Na3Mn4Pd8O24 (space group C2/m); r2SCAN+U; ΔH$_{f}$: -1.11 eV atom⁻¹
VBO4 (space group R-3); r²SCAN; ΔH$_{f}$: -2.47 eV atom⁻¹
Cu$_{2}$MnI$_{4}$ (space group I$\bar{4}$2m); r2SCAN+U+rVV10; ΔH$_{f}$: -0.43 eV atom⁻¹
Sr(OH)Cl (space group P6$_{3}$mc); r2SCAN+rVV10; ΔH$_{f}$: -2.36 eV atom⁻¹
Ag$_{7}$Tl$_{3}$Te$_{4}$ (space group Pm); GGA-PBE; ΔH$_{f}$: -0.08 eV atom⁻¹
RbScBr$_{3}$ (space group P6$_{3}$/mmc); r2SCAN+rVV10; ΔH$_{f}$: -1.88 eV atom⁻¹
MoCrBH (space group P4/mbm); r²SCAN; ΔH$_{f}$: -0.12 eV atom⁻¹
Pr$_{3}$Nb$_{2}$N$_{6}$ (space group I4/mmm); r²SCAN; ΔH$_{f}$: -1.49 eV atom⁻¹
ThU3N4 (space group P4/mmm); r²SCAN; ΔH$_{f}$: -1.53 eV atom⁻¹
FeNiB$_{2}$ (space group Pmc2$_{1}$); GGA-PBE; ΔH$_{f}$: -0.33 eV atom⁻¹
TlF$_{3}$ (space group Pnma); r2SCAN+rVV10; ΔH$_{f}$: -2.06 eV atom⁻¹ [measured: formation enthalpy = -136.9 kcal/mol (298 K)]
LaPt$_{2}$B (space group P6$_{2}$22); r²SCAN; ΔH$_{f}$: -1.01 eV atom⁻¹
SrPtSi3 (space group I4mm); r²SCAN; ΔH$_{f}$: -0.69 eV atom⁻¹
Cs$_{3}$P$_{7}$ (space group R3c); r2SCAN+rVV10; ΔH$_{f}$: -0.53 eV atom⁻¹
Li$_{6}$CoAl$_{3}$ (space group P4/mmm); GGA-PBE; ΔH$_{f}$: -0.18 eV atom⁻¹
Cs$_{3}$Sb (space group Pm$\bar{3}$m); r2SCAN+rVV10; ΔH$_{f}$: -0.27 eV atom⁻¹
Rb$_{4}$BiO$_{3}$I (space group P3m1); r2SCANh; ΔH$_{f}$: -1.49 eV atom⁻¹
Li7GaSi2 (space group Amm2); r²SCAN; ΔH$_{f}$: -0.28 eV atom⁻¹
Lu2AlBi3 (space group P6_3/mcm, hexagonal); r²SCAN; ΔH$_{f}$: -0.45 eV atom⁻¹
Na$_{2}$CN$_{2}$ (space group C2/m); HSE; ΔH$_{f}$: -0.45 eV atom⁻¹
Tl$_{2}$CoO$_{3}$ (space group P2$_{1}$); r2SCAN+U; ΔH$_{f}$: -0.88 eV atom⁻¹
CaYFe$_{2}$Ni$_{2}$Ge$_{2}$Si$_{2}$ (space group P$\bar{4}$m2); r²SCAN; ΔH$_{f}$: -0.56 eV atom⁻¹
Nb5Si3B (space group P63/mcm); r²SCAN; ΔH$_{f}$: -0.75 eV atom⁻¹
LiV$_{2}$F$_{7}$ (space group Immm); r2SCAN+rVV10; ΔH$_{f}$: -3.15 eV atom⁻¹
CaMgCu$_{2}$As$_{2}$ (space group P4/nmm); HSE; ΔH$_{f}$: -0.66 eV atom⁻¹
Ra$_{3}$CoO$_{5}$ (space group R3c); r2SCAN+U; ΔH$_{f}$: -2.24 eV atom⁻¹
CaNi$_{2}$CoO$_{6}$ (space group C2/m); r²SCAN; ΔH$_{f}$: -1.60 eV atom⁻¹
CdHfO3 (space group R32); GGA-PBE; ΔH$_{f}$: -2.43 eV atom⁻¹
MgCrN2 (space group Pna21); r²SCAN; ΔH$_{f}$: -0.82 eV atom⁻¹
LaLuF$_{6}$ (space group P2$_{1}$/m); r²SCAN; ΔH$_{f}$: -4.43 eV atom⁻¹
MnGa$_{2}$I$_{8}$ (space group C2/m); r2SCAN+U+rVV10; ΔH$_{f}$: -0.62 eV atom⁻¹
CoPtO$_{2}$ delafossite; r2SCAN+U; ΔH$_{f}$: -1.01 eV atom⁻¹